Task: estimate the r2SCAN result for the PdBiAs (001) surface (space group P2$_{1}$3) (12.7 Å thick film).
Answer: vacuum work function 4.47 eV

Q: What does HSE06 give for the Ta$_{3}$Nb$_{2}$C$_{5}$ (001) surface (space group Immm) (15.7 Å thick film)?
A: The vacuum work function is 3.99 eV.

Q: What does HSE06 give for the Sc$_{4}$PdNi$_{2}$Zn (10-10) surface (space group R-3m) (5.2 Å thick film)?
A: The vacuum work function is 3.33 eV.

Q: What does r2SCAN+rVV10 give for the HfZrCoSi$_{2}$ (010) surface (space group C2/m) (3.8 Å thick film)?
A: The vacuum work function is 4.38 eV.

Q: What does r2SCAN+rVV10 give for the CrMoAs$_{2}$ (010) surface (space group Pmc2$_{1}$) (18.7 Å thick film)?
A: The vacuum work function is 3.47 eV.

Task: estimate the HSE06 result for the BaSr (10-10) surface (space group P-3m1) (3.7 Å thick film).
Answer: vacuum work function 2.36 eV

Task: estimate the PBEsol result for the (110) surface of Ca2AuGa (space group Amm2) (9.1 Å film) (remark: doubtful: this method may have relaxed the cell to another structure than the given one).
Answer: vacuum work function 3.09 eV

Task: estimate the r2SCAN result for the Sc$_{3}$Pt$_{2}$ (10-10) surface (space group P-3m1) (11.8 Å thick film).
Answer: vacuum work function 3.78 eV

Q: What does PBEsol give for the (11-20) surface of CoNiCu4 (space group P3m1) (3.7 Å film)?
A: The vacuum work function is 4.53 eV.

Task: estimate the HISS result for the Sr$_{2}$AgGa (010) surface (space group Amm2) (9.1 Å thick film).
Answer: vacuum work function 2.82 eV

Task: estimate the HISS result for the (010) surface of HfTi7N4 (space group Imm2) (10.4 Å film).
Answer: vacuum work function 3.50 eV

Q: What does HSE06 give for the Mg$_{4}$Ag$_{3}$ (100) surface (space group I4/mmm) (8.3 Å thick film)?
A: The vacuum work function is 3.70 eV.

Task: estimate the LDA result for the Sn$_{4}$PSe$_{3}$ (100) surface (space group I4/mmm) (8.7 Å thick film).
Answer: vacuum work function 4.50 eV

Q: What does PBEsol give for the TaV$_{5}$C$_{6}$ (010) surface (space group C2/m) (13.3 Å thick film)?
A: The vacuum work function is 4.46 eV.

Task: estimate the BLYP result for the Li$_{2}$BaMg$_{2}$Si$_{2}$ (10-10) surface (space group R-3m) (5.2 Å thick film).
Answer: vacuum work function 1.73 eV

Task: estimate the r2SCAN+D3(BJ) result for the Sc$_{2}$GaSn$_{3}$ (001) surface (space group I4$_{1}$/amd) (7.5 Å thick film).
Answer: vacuum work function 4.32 eV

Task: estimate the SCAN+rVV10 result for a slab cut parallel to the (110) plane of Nb$_{2}$RuTe$_{4}$ (around 11 Å in thickness, indices relative to the ordered structure's axes).
Answer: vacuum work function 4.59 eV

Q: What does PBEsol give for the RhZn$_{2}$Ga (0001) surface (space group P6$_{3}$/mmc) (11.9 Å thick film)?
A: The vacuum work function is 4.28 eV.

Task: estimate the PBEsol result for the Ti$_{2}$NbRh$_{3}$ (110) surface (space group P4/mmm) (8.2 Å thick film).
Answer: vacuum work function 4.29 eV

Task: estimate the r2SCAN result for the Ti$_{4}$MnBi$_{2}$ (100) surface (space group I4/mcm) (10.4 Å thick film).
Answer: vacuum work function 4.32 eV

Task: estimate the SOGGA result for the LaFe$_{2}$PN (100) surface (space group Cmcm) (7.5 Å thick film).
Answer: vacuum work function 3.59 eV

Task: estimate the PBEsol result for the YRe$_{4}$Si$_{2}$ (001) surface (space group P4$_{2}$/mnm) (6.2 Å thick film).
Answer: vacuum work function 4.73 eV

Task: estimate the LDA result for a slab cut parallel to the (110) plane of HfIrSn (~9 Å thick).
Answer: vacuum work function 4.37 eV

Task: estimate the PBEsol result for the Y$_{3}$Ag$_{2}$Al (10-10) surface (space group P-3m1) (8.7 Å thick film).
Answer: vacuum work function 3.10 eV

Task: estimate the HSE06 result for the CuBiO$_{3}$ (100) surface (space group Pnma) (13.2 Å thick film).
Answer: vacuum work function 5.08 eV

Task: estimate the r2SCAN+SOC result for the Ba$_{8}$AuIn$_{2}$ (110) surface (space group C2/m) (11.2 Å thick film).
Answer: vacuum work function 2.39 eV

Task: estimate the SCAN+rVV10 result for the B$_{3}$P$_{2}$As (11-20) surface (space group P3m1) (4.9 Å thick film) (remark: doubtful).
Answer: vacuum work function 5.87 eV

Task: estimate the vdW-DF2 result for the (10-10) surface of Hf2Mn3Fe (space group P63/mmc) (4.2 Å film).
Answer: vacuum work function 3.48 eV

Task: estimate the LDA result for the (100) surface of YZn2Ga2 (space group I4/mmm) (12.1 Å film).
Answer: vacuum work function 4.31 eV

Q: What does r2SCAN give for the (10-10) surface of TaWCo4 (space group P63mc) (12.1 Å film)?
A: The vacuum work function is 4.39 eV.

Q: What does r2SCAN give for the NbCuAl (110) surface (space group I4mm) (4.1 Å thick film)?
A: The vacuum work function is 4.46 eV.

Q: What does SCAN+rVV10 give for the Ag$_{4}$Al$_{3}$ (11-20) surface (space group R3m) (5.8 Å thick film)?
A: The vacuum work function is 4.32 eV.